(110)-oriented intermetallic VRh surface (space group P4/mmm), film thickness 21.0 Å by GGA-PBEsol → density of electronic states g(E) within roughly 0.2 eV on either side of the Fermi level 1.098 states/eV per atom
(110)-oriented intermetallic TiNb surface (space group I4/mmm), film thickness 14.7 Å by HISS → density of electronic states g(E) within roughly 0.2 eV on either side of the Fermi level 1.169 states/eV per atom
(110)-oriented intermetallic Ta2MnFe surface (space group P4/mmm), film thickness 8.6 Å by HSE → density of electronic states g(E) within roughly 0.2 eV on either side of the Fermi level 0.479 states/eV per atom, spin polarization around the Fermi energy 4.57 %, highest spin moment of any atom 3.706 μB
Pd4AuIn (space group C2/m), (100) surface, 8.4 Å film by HISS → density of electronic states g(E) within roughly 0.2 eV on either side of the Fermi level 0.296 states/eV per atom
yttrium nickel boride Y2Ni3B6 (space group Cmmm), (010) surface plane, film thickness 8.6 Å by GGA-PBEsol → density of electronic states g(E) within roughly 0.2 eV on either side of the Fermi level 0.548 states/eV per atom
PdSe, (11-20) film, about 11 Å thick, with Te for the outermost Se by r²SCAN → density of electronic states g(E) within roughly 0.2 eV on either side of the Fermi level 0.419 states/eV per atom
Rb (rubidium) (space group I4/mmm), (001) surface plane, film thickness 21.3 Å by MS1 → density of electronic states g(E) within roughly 0.2 eV on either side of the Fermi level 0.955 states/eV per atom
intermetallic Pt2Pd5 (space group C2/m) by r2SCAN+SOC → density of electronic states g(E) within roughly 0.2 eV on either side of the Fermi level 1.694 states/eV per atom
intermetallic Sc2AgGa2 (space group P4/mbm) by HSE → density of electronic states g(E) within roughly 0.2 eV on either side of the Fermi level 0.483 states/eV per atom
yttrium platinum germanide YPt2Ge (space group Pnma), (110) surface plane, film thickness 7.6 Å by r²SCAN → density of electronic states g(E) within roughly 0.2 eV on either side of the Fermi level 0.426 states/eV per atom
Pd2SSeTe2 (space group P3m1), free-standing 2D crystal, 1-layer by r²SCAN → density of electronic states g(E) within roughly 0.2 eV on either side of the Fermi level 0.355 states/eV per atom
Hf2S5Te3Zr2 (space group Pm), free-standing 2D crystal, 3 monolayers by SCAN+rVV10 → density of electronic states g(E) within roughly 0.2 eV on either side of the Fermi level 0.098 states/eV per atom
intermetallic Ti3Pd7 (space group C2/m) by GGA-PBEsol → density of electronic states g(E) within roughly 0.2 eV on either side of the Fermi level 0.714 states/eV per atom, GH 82.62 GPa, VRH-averaged elastic modulus E 217.8 GPa, Voigt-Reuss-Hill Poisson ratio ν_VRH 0.318, longitudinal wave speed cL in a polycrystal 5.536 km s⁻¹, vt (polycrystal) 2.861 km s⁻¹
Al2GaHf3NiPd2, (010) thin film, t_film ≈ 12 Å, surface ∥ parent {10-10}_hex, Pt replacing the outermost Pd by HSE → density of electronic states g(E) within roughly 0.2 eV on either side of the Fermi level 0.372 states/eV per atom
HfS2Se2V (space group Cm) by PBEsol+SOC → density of electronic states g(E) within roughly 0.2 eV on either side of the Fermi level 0.507 states/eV per atom, highest spin moment of any atom 1.143 μB, max. abs. orbital moment on a single atom 0.020 μB
(10-10)-oriented intermetallic Sc3Pt2 surface (space group P-3m1), film thickness 11.8 Å by r²SCAN → density of electronic states g(E) within roughly 0.2 eV on either side of the Fermi level 0.737 states/eV per atom
Ca3InGa (space group Cmcm), (001) surface, 5.3 Å film by r²SCAN → density of electronic states g(E) within roughly 0.2 eV on either side of the Fermi level 0.521 states/eV per atom
(110)-oriented intermetallic Au2Al surface (space group Fm-3m), film thickness 17.0 Å by rev-vdW-DF2 → density of electronic states g(E) within roughly 0.2 eV on either side of the Fermi level 0.359 states/eV per atom
Au3Ag4 (space group C2/m), (100) surface, 12.3 Å film by HSE (remark: doubtful) → density of electronic states g(E) within roughly 0.2 eV on either side of the Fermi level 0.237 states/eV per atom
WNi3Zn2 (space group P4/mmm) by HSE → density of electronic states g(E) within roughly 0.2 eV on either side of the Fermi level 0.394 states/eV per atom
Y2SnC (space group P63/mmc), (10-10) surface, 15.5 Å film by HSE → density of electronic states g(E) within roughly 0.2 eV on either side of the Fermi level 0.278 states/eV per atom
SrAg2GeSi (space group I4mm), (100) surface, 8.7 Å film by HISS → density of electronic states g(E) within roughly 0.2 eV on either side of the Fermi level 0.229 states/eV per atom
PtCuAl (space group F-43m), (110) surface, 8.2 Å film by r²SCAN → density of electronic states g(E) within roughly 0.2 eV on either side of the Fermi level 0.368 states/eV per atom
(001)-oriented intermetallic NbAu2 surface (space group Cmcm), film thickness 12.0 Å by r2SCAN+SOC → density of electronic states g(E) within roughly 0.2 eV on either side of the Fermi level 0.514 states/eV per atom
rubidium copper telluride RbCuTe3 (space group C2/c), (001) surface plane, film thickness 11.5 Å by r2SCAN+SOC → density of electronic states g(E) within roughly 0.2 eV on either side of the Fermi level 0.441 states/eV per atom
(010)-oriented intermetallic MgPtPd4 surface (space group Cmmm), film thickness 11.6 Å by r2SCAN+SOC → density of electronic states g(E) within roughly 0.2 eV on either side of the Fermi level 1.067 states/eV per atom
Sc6PdSi2 (space group P-62m) by HSE → density of electronic states g(E) within roughly 0.2 eV on either side of the Fermi level 0.960 states/eV per atom
iridium boride Ir2B3 (space group P63/mmc), (10-10) surface plane, film thickness 5.4 Å by HSE → density of electronic states g(E) within roughly 0.2 eV on either side of the Fermi level 0.097 states/eV per atom
Nb4W5Mo (space group P4/mmm) by GGA-PBEsol → density of electronic states g(E) within roughly 0.2 eV on either side of the Fermi level 0.496 states/eV per atom, GH 100.2 GPa, VRH-averaged elastic modulus E 266.5 GPa, elastic stiffness coefficient c11 435.0 GPa, elastic stiffness coefficient c12 176.2 GPa, elastic stiffness coefficient c13 173.7 GPa
CaFeNiAs2 (space group I-4m2), (100) surface, 6.0 Å film by GGA-PBEsol (remark: not the ground state) → density of electronic states g(E) within roughly 0.2 eV on either side of the Fermi level 0.734 states/eV per atom, spin polarization around the Fermi energy -15.04 %, highest spin moment of any atom 1.777 μB
intermetallic Mg6Ir2Ag (space group P-3m1) by HSE12s → density of electronic states g(E) within roughly 0.2 eV on either side of the Fermi level 0.378 states/eV per atom
palladium aluminum antimonide Pd8Al2Sb (space group C2/m), (100) surface plane, film thickness 19.8 Å by r2SCAN+SOC → density of electronic states g(E) within roughly 0.2 eV on either side of the Fermi level 0.404 states/eV per atom